First-principles data

| crystal | space group | case | method | remark | result |
|---|---|---|---|---|---|
| cubic SnOs$_4$Nb$_4$Sb$_3$ | P$\bar{4}$3m, No. 215 | - | DFT (r2SCAN) | - | modulus of elasticity in shear 74 GPa; E-modulus 197 GPa |
| monoclinic Sr$_7$Ge$_2$Te$_3$ | C2/m, No. 12 | - | r²SCAN+rVV10 | - | modulus of elasticity in shear 17 GPa; E-modulus 43 GPa |
| hexagonal BiCa$_3$BO$_3$ | P6$_3$/mmc, No. 194 | - | DFT (r2SCAN) | - | compression modulus 64 GPa |
| orthorhombic Al$_2$CuRh | Cmme, No. 67 | - | DFT (r2SCAN) | - | formation energy per atom -0.75 eV per atom |
| orthorhombic BeMn$_{23}$Ba$_{12}$P$_{24}$ | I222, No. 23 | - | r²SCANh | the magnetic order is undecided | highest magnetic moment on any atom 4.00 μB; saturation magnetization 0.04 T |
| Sc7Al | P-3m1 | - | DFT (r2SCAN) | - | formation energy per atom -0.11 eV per atom |
| La2Pb5Sn3 | Cmmm | (010) surface | DFT (r2SCAN) | - | surface formation energy 0.25 J/m^2 |
| tetragonal SnW$_2$ | P4/nmm, No. 129 | - | DFT (r2SCAN) | - | formation energy per atom 0.32 eV per atom |
| triclinic Y$_{13}$BaK$_{12}$SbS$_{25}$ | P1, No. 1 | - | DFT (r2SCAN) | - | formation energy per atom -2.16 eV per atom |
| K2PbOTe | P-1 | (111) surface | DFT (r2SCAN) | - | surface formation energy 0.20 J/m^2 |
| orthorhombic TlOCl | Pmmn, No. 59 | - | optB86b-vdW | - | crystallographic density D$_x$ 6.61 g/cm^3 |
| tetragonal Zn$_3$TeS$_2$ | I$\bar{4}$m2, No. 119 | H$_{\mathrm{i}}$ defect | the study of a defect (r²SCAN, against HSE06's band edges) | - | ΔE$_f$ of the defect at midgap under optimal growth conditions for its formation 1.93 eV |